cubic Hf3Sn [Pm-3m, no. 221] by DFT-r2SCAN => formation enthalpy -0.27 eV/atom
monoclinic TmRuF7 [P21/m, no. 11] by DFT-r2SCAN => m_e* (9° from [10−1]) 40 mₑ
Y5Os4Si14 [P21/c] by DFT-r2SCAN => shortest Os–Si distance 2.33 Å, smallest silicon–silicon separation d_min 2.39 Å, shortest Y–Si distance 2.97 Å
orthorhombic Cs2KLiTe2 [Ibam, no. 72] by r2SCAN+rVV10 => electron effective mass 0.28 mₑ
K3CaCr2Cl9 [P-3m1] by r2SCAN+U+rVV10 => plasma frequency 0.32 eV, RMS Fermi velocity 1.73 ×10⁵ m/s, ρ·λ 861 ×10⁻¹⁶ Ω m², minimum unscreened plasma frequency 0.10 eV, maximum Drude plasma frequency 0.38 eV, figure of merit ρλ along the optimal transport axis 599 ×10⁻¹⁶ Ω m²
Np(HPO3)2 [C2/m] by DFT-HSE06 => calculated energy band gap 3.92 eV
monoclinic MnZr5N6 [C2/m, no. 12] by DFT-r2SCAN => average Bader charge of Mn 1.28 e, average Bader charge of Zr 2.06 e, average Bader charge of N -1.93 e
tetragonal Ni5AsSe2 [I4/mmm, no. 139] by r2SCAN+rVV10 => 11 component of the elastic stiffness tensor in Voigt notation 145 GPa, 12 component of the elastic stiffness tensor in Voigt notation 9.4 GPa, 13 component of the elastic stiffness tensor in Voigt notation 34.8 GPa, 33 component of the elastic stiffness tensor in Voigt notation 68.7 GPa, 44 component of the elastic stiffness tensor in Voigt notation 30.1 GPa, 66 component of the elastic stiffness tensor in Voigt notation 15.7 GPa
tetragonal Pr4Si2O7Se3 [I41/amd, no. 141] by DFT-r2SCAN => formation enthalpy -3.08 eV/atom
tetragonal Ti3CrMn4 [P4/mmm, no. 123] by DFT-r2SCAN => unscreened free-carrier plasma energy ħω_p 4.21 eV, minimum Drude plasma frequency over polarization directions 3.45 eV, first (lowest) plasmon energy 15.75 eV, solar energy absorption of an opaque layer 43 %, VLT (10 nm film) 30 %, spectral width of the hyperbolic regime 0.00 eV
ZnTcF6 [R-3] by DFT-r2SCAN => effective density of states at the valence band edge at 300 K 4.4e+20 cm⁻³, ΔE to next VB (same spin) 0.06 eV, splitting between the highest spin-up and highest spin-down valence states 2.10 eV
orthorhombic Rb2CuCoF6 [Cmmm, no. 65] by r2SCAN+U => average Bader charge of Rb 0.90 e, average Bader charge of Cu 1.40 e, average Bader charge of Co 1.54 e, average Bader charge of F -0.79 e
triclinic MnMo2O8 [P-1, no. 2] by DFT-HSE06 => calculated smallest valence-to-conduction band separation at the same k-point 3.38 eV
hexagonal Nd3CuSnSe7 [P63, no. 173] by r2SCAN+rVV10 (remark: 4f levels left out) => calculated energy band gap 1.57 eV
cubic BaSrYNbO6 [F-43m, no. 216] by DFT-r2SCAN => Ba 5p orbital occupancy per atom 5.9, occupied Ba 5p band centre relative to the VBM -10.76 eV, Y 4d orbital occupancy per atom 1.3, occupied Y 4d band centre relative to the VBM -2.43 eV, Nb 4d orbital occupancy per atom 2.5, occupied Nb 4d band centre relative to the VBM -3.36 eV
C15H10O6Zn [P2/c] by DFT-HSE06 => calculated smallest valence-to-conduction band separation at the same k-point 3.53 eV, calculated electronic band gap E_g with SOC included 3.53 eV
triclinic C15H12CdN4O4 [P-1, no. 2] by r2SCAN+rVV10 => E_hull 195 meV atom⁻¹, cohesive energy per atom 5.13 eV/atom, density ρ 1.99 g cm⁻³
tetragonal TaRh2Zn [I4/mmm, no. 139] by DFT-r2SCAN => reflectance trough wavelength 560 nm, R at the reflectance dip 42 %
trigonal ordered NiSe0.5S1.5 [P-3m1, no. 164] by r2SCAN+rVV10 => cell volume per atom 16.2 Å³/atom
monoclinic C15H15BrN4 [P21/m, no. 11] by r2SCAN+rVV10 => shortest C–H distance 1.07 Å, shortest C–N distance 1.32 Å, smallest carbon–carbon separation d_min 1.35 Å, shortest H–Br distance 2.50 Å
C6H8O3 [P21/c] by r2SCAN+rVV10 => formation enthalpy -0.45 eV/atom
BaIn2Sn [P21/m] by DFT-r2SCAN => avg. Im ε_inter for λ from 800 to 2500 nm 27
orthorhombic ZnNiVO4 [C2221, no. 20] by r2SCAN+U => zz component of the Ni electric-field-gradient tensor in its principal axis system -1.04 ×10²¹ V/m², EFG asymmetry (Ni) 0.41, magnitude of e²qQ/h at the Ni site 4.07 MHz, highest NQR transition frequency for Ni 2.09 MHz, zz component of the V electric-field-gradient tensor in its principal axis system 7.67 ×10²¹ V/m², EFG asymmetry (V) 0.78
monoclinic CuZn3O(PO4)2 [C2/m, no. 12] by DFT-r2SCAN => average volume of copper atoms by Bader partitioning 9.9 Å^3, average volume of zinc atoms by Bader partitioning 10.0 Å^3, average volume of phosphorus atoms by Bader partitioning 2.7 Å^3, average volume of oxygen atoms by Bader partitioning 13.4 Å^3
orthorhombic BaAg2ZnAl [Imm2, no. 44] by DFT-r2SCAN => spectral width of the hyperbolic regime 0.00 eV, avg. Im ε_inter for λ from 800 to 2500 nm 36
Y2NiSi3 [P6/mmm] by DFT-r2SCAN => 11 component of the elastic stiffness tensor in Voigt notation 263 GPa, 12 component of the elastic stiffness tensor in Voigt notation 76.2 GPa, 13 component of the elastic stiffness tensor in Voigt notation 47.4 GPa, 33 component of the elastic stiffness tensor in Voigt notation 167 GPa, 44 component of the elastic stiffness tensor in Voigt notation 71.2 GPa
MoRh5Pt2 [Pbam] by DFT-r2SCAN => density of states at the Fermi level with spin-orbit coupling 1.00 per eV per atom
rhombohedral HgGa2I2 [R-3m, no. 166] by r2SCAN+rVV10 => formation enthalpy -0.21 eV/atom
Sc7Pt2Se2 [Imm2] by DFT-r2SCAN => magnetisation μ_0M 0.035 T, spin polarization at E_F 6 %
cubic BaRh4Sb12 [Im-3, no. 204] by r2SCAN+rVV10 => absorption cross section per particle volume (C_abs/V) for a small sphere immersed in water, 400 to 700 nm 8.0 μm²/μm³, absorption cross section per particle volume (C_abs/V) for a small sphere immersed in water, 700 to 1350 nm 2.7 μm²/μm³
orthorhombic Y2Zn3In3 [Pmmm, no. 47] by DFT-r2SCAN => shortest Zn–In distance 3.03 Å, smallest zinc–zinc separation d_min 3.05 Å, shortest Y–Zn distance 3.08 Å, smallest indium–indium separation d_min 3.11 Å
tetragonal CaIrGe3 [I4mm, no. 107], 193Ir Mössbauer effect by DFT-r2SCAN => isomeric shift of iridium referred to Ir metal 0.30 mm/s